Calculated properties

According to PBEsol, ordered K₀.₅Li₀.₅MgBi (No. 99) has a single-crystal elastic constant C33 of 21.59 GPa, a single-crystal elastic constant C44 of 2.74 GPa and a Poisson's ratio (Hill) of 0.308. At the HSE06 level, Sr₂Co₂GaGe (No. 99) (remark: doubtful: a missing or small moment may come from starting with too little spin, or none) shows a single-crystal elastic constant C33 of 20.82 GPa and a single-crystal elastic constant C44 of 17.14 GPa. At the PBEsol level, Hf₂V₃Co (No. 166) shows a single-crystal elastic constant C33 of 254.2 GPa, a single-crystal elastic constant C44 of 75.06 GPa, a direction-averaged Drude plasma frequency of 2.740 eV, an intraband plasma frequency ωp (E ∥ ab) of 2.613 eV, a Drude plasma energy ħω_p along the c axis of 2.978 eV and a directionally averaged resistivity–mean free path product of 18.94 10⁻¹⁶ Ω m². At the PBEsol level, TaSi₂C₃ (No. 156) shows a single-crystal elastic constant C33 of 435.5 GPa, a single-crystal elastic constant C44 of 54.54 GPa, a Poisson's ratio (Hill) of 0.296, a speed of sound (longitudinal, polycrystalline) of 7.291 km s⁻¹, a vt (polycrystal) of 3.921 km s⁻¹ and a Debye temperature derived from elastic moduli of 576.6 K. According to HISS, Ti₃Ge (No. 221) has a single-crystal elastic constant C33 of 194.0 GPa, a single-crystal elastic constant C44 of 114.8 GPa and a Poisson's ratio (Hill) of 0.273. According to PBEsol, Hf4NiSi (I422) has a single-crystal elastic constant C33 of 148.3 GPa, a single-crystal elastic constant C44 of 59.07 GPa, a direction-averaged Drude plasma frequency of 3.050 eV, an intraband plasma frequency ωp (E ∥ ab) of 2.844 eV, a Drude plasma energy ħω_p along the c axis of 3.426 eV and a directionally averaged resistivity–mean free path product of 14.59 10⁻¹⁶ Ω m². At the PBEsol level, CdSrBiAsO₆ (No. 146) shows a single-crystal elastic constant C33 of 201.4 GPa, a single-crystal elastic constant C44 of 50.35 GPa, a Poisson's ratio (Hill) of 0.317, a speed of sound (longitudinal, polycrystalline) of 5.402 km s⁻¹, a vt (polycrystal) of 2.797 km s⁻¹ and a Debye temperature derived from elastic moduli of 395.4 K. At the PBEsol level, NbFeNiSi₂ (No. 119) shows a single-crystal elastic constant C33 of 363.2 GPa, a single-crystal elastic constant C44 of 93.56 GPa, a Poisson's ratio (Hill) of 0.295, a speed of sound (longitudinal, polycrystalline) of 7.144 km s⁻¹, a vt (polycrystal) of 3.855 km s⁻¹ and a Debye temperature derived from elastic moduli of 549.9 K. According to PBEsol, La2Zn3 (P-3m1) (remark: doubtful: two programs disagree under PBEsol) has a single-crystal elastic constant C33 of 57.32 GPa, a Poisson's ratio (Hill) of 0.204, a speed of sound (longitudinal, polycrystalline) of 3.369 km s⁻¹, a vt (polycrystal) of 2.054 km s⁻¹ and a Debye temperature derived from elastic moduli of 242.3 K. At the PBEsol level, CdAt₂ (No. 122) shows a single-crystal elastic constant C33 of 14.60 GPa, a single-crystal elastic constant C44 of 8.00 GPa, a highest zone-center phonon frequency of the computed cell of 130.7 1/cm, a Poisson's ratio (Hill) of 0.272, a speed of sound (longitudinal, polycrystalline) of 1.532 km s⁻¹ and a vt (polycrystal) of 0.857 km s⁻¹. According to WC, CsNCO (R3m) has a single-crystal elastic constant C33 of 26.10 GPa, a single-crystal elastic constant C44 of 1.86 GPa, a Poisson's ratio (Hill) of 0.402, a speed of sound (longitudinal, polycrystalline) of 2.635 km s⁻¹, a vt (polycrystal) of 1.068 km s⁻¹ and a Debye temperature derived from elastic moduli of 121.0 K. According to PBEsol, Al4NPAs2 (P-42m) has a single-crystal elastic constant C33 of 139.6 GPa, a single-crystal elastic constant C44 of 62.30 GPa, a Poisson's ratio (Hill) of 0.278, a Vickers hardness (empirical model) of 7.434 GPa, a speed of sound (longitudinal, polycrystalline) of 6.842 km s⁻¹ and a vt (polycrystal) of 3.792 km s⁻¹. At the LDA level, K₂TeO₄ (No. 121) shows a single-crystal elastic constant C33 of 18.38 GPa, a single-crystal elastic constant C44 of 1.94 GPa, a Poisson's ratio (Hill) of 0.431, a speed of sound (longitudinal, polycrystalline) of 3.061 km s⁻¹, a vt (polycrystal) of 1.068 km s⁻¹ and a Debye temperature derived from elastic moduli of 124.9 K. At the PBEsol level, ZrTaAs₂ (No. 187) shows a single-crystal elastic constant C33 of 218.3 GPa, a single-crystal elastic constant C44 of 131.1 GPa, a Poisson's ratio (Hill) of 0.306, a speed of sound (longitudinal, polycrystalline) of 5.037 km s⁻¹, a vt (polycrystal) of 2.663 km s⁻¹ and a Debye temperature derived from elastic moduli of 334.0 K. According to PBEsol, Zr₃V₂NbN₆ (No. 156) has a single-crystal elastic constant C33 of 455.9 GPa, a single-crystal elastic constant C44 of 205.7 GPa, a Poisson's ratio (Hill) of 0.279, a speed of sound (longitudinal, polycrystalline) of 8.220 km s⁻¹, a vt (polycrystal) of 4.552 km s⁻¹ and a Debye temperature derived from elastic moduli of 690.7 K. According to PBEsol, In₂Te₅ (No. 87) has a single-crystal elastic constant C33 of 53.88 GPa, a single-crystal elastic constant C44 of 12.15 GPa, a highest zone-center phonon frequency of the computed cell of 187.3 1/cm, a Poisson's ratio (Hill) of 0.192, a speed of sound (longitudinal, polycrystalline) of 2.541 km s⁻¹ and a vt (polycrystal) of 1.569 km s⁻¹.